Calculated properties

compound  symmetry  system  theory  mean surface energy [J/m²]  mean tensile surface stress averaged over directions [N/m]
Y$_4$Ag$_3$Au  P4/mmm  (001) facet, Y termination above Au and, on the other side, Ag termination above Y, Ag, Y and Ag  r²SCAN  1.23  0.5
Co$_3$Ru  P$\bar{6}$m2  (10$\bar{1}$1) facet, Co termination above Ru and, on the other side, Co termination above Co and Ru  r²SCAN  2.41  1.1
CaCu$_3$Co$_4$O$_{12}$  Im$\bar{3}$  (211) facet, O termination above O  r²SCAN+U  1.41  -0.3
DyAgPb  P6$_3$mc  (0001) facet, half a plane of Dy termination above Ag and, on the other side, half a plane of Dy termination above Pb  r²SCAN  1.20  -0.6
Ag$_3$Sn  Fm$\bar{3}$m  (111) facet, Sn termination above Ag and, on the other side, Ag termination above Ag and Ag  r²SCAN  0.90  1.7
La$_3$GaO  Pm$\bar{3}$m  (100) facet, LaGa termination above La$_2$O and, on the other side, La$_2$O termination above LaGa  r²SCAN+rVV10  1.01  1.2
Au$_3$In$_2$  P$\bar{3}$m1  (10$\bar{1}$0) facet, half a plane of AuIn termination above Au and, on the other side, half a plane of AuIn termination above AuIn  r²SCAN  0.82  1.4
Rh$_3$Se$_8$  R$\bar{3}$  (10$\bar{1}$1) facet, 2 Se termination above 2 Rh and, on the other side, 2 Se termination above Rh  r²SCAN  0.69  1.2
Sr$_3$Ir$_4$Sn$_4$  I$\bar{4}$3m  (110) facet, SrIr$_2$Sn$_2$ termination above Ir and, on the other side, Ir termination above Sn  r²SCAN  1.13  0.8
RbGd$_2$CuSe$_4$  Cmcm  (001) facet, Se termination above Gd and, on the other side, RbCuSe termination above Se  r²SCAN+rVV10  0.58  0.2
Sc$_9$Te$_2$  Cmc2$_1$  (021) facet, 2 Sc termination above 2 Sc and, on the other side, Sc termination above Sc and 3 Sc  r²SCAN  1.08  0.8
type-I clathrate Ba$_4$Si$_{23}$  -  (211) facet, half a plane of Si termination above BaSi$_3$ and, on the other side, half a plane of Si termination above Si and Ba$_2$Si$_3$  r²SCAN  0.56  1.1
Ba$_2$SrRuO$_6$  I4/m  (101) facet, half a plane of O termination above Ba, O and O and, on the other side, half a plane of O termination above Sr  r²SCAN  0.94  0.9
Mn3FeB4  Pm  (100) surface, ending in half a plane of MnB over FeB and, on the other side, ending in half a plane of MnB over MnB and MnB  r²SCAN  2.95  1.9
Y$_2$MgZn$_4$  C2/m  (001) facet, Mg termination above Y and, on the other side, Y termination above Zn  r²SCAN  1.06  0.9
LaPtSi$_2$  Cmcm  (010) facet, half a plane of La termination above Si and, on the other side, half a plane of La termination above Pt  r²SCAN  1.59  1.3
Mn$_2$CoSn  Imm2  (011) facet, half a plane of Mn termination above Mn and Co and, on the other side, half a plane of Mn termination above Sn  r²SCAN  1.37  2.6
Sr$_2$Ag$_3$Au  Cm  (20$\bar{1}$) facet, SrAg termination above Au and, on the other side, SrAg termination above Ag  r²SCAN  0.63  0.4
Sc$_7$BCl$_{12}$  R3  (11$\bar{2}$0) facet, Cl termination above Cl and Cl and, on the other side, Cl termination above Cl, Cl and Sc  r²SCAN  0.20  0.0
BaPtGe3  I4mm  (001) surface, ending in Ba over Ge and, on the other side, ending in Pt over 2 Ge  r²SCAN  1.00  0.1
BaPt2InSn  P21/m  (001) surface, ending in Ba over Pt and, on the other side, ending in Sn over 2 Pt  r²SCAN  0.90  1.5
YBiCu2O2S2  P4mm  (101) surface, ending in Y over CuO and, on the other side, ending in Bi over CuO  r²SCAN  0.83  0.7
Sc3Ni2Si4  Pnma  (001) surface, ending in Sc over Si and Si and, on the other side, ending in Sc over Ni  r²SCAN  1.99  0.7
HfCoGe  Pnma  (100) facet, 2 Hf termination above Co and, on the other side, Co termination above Ge  r²SCAN  2.31  1.8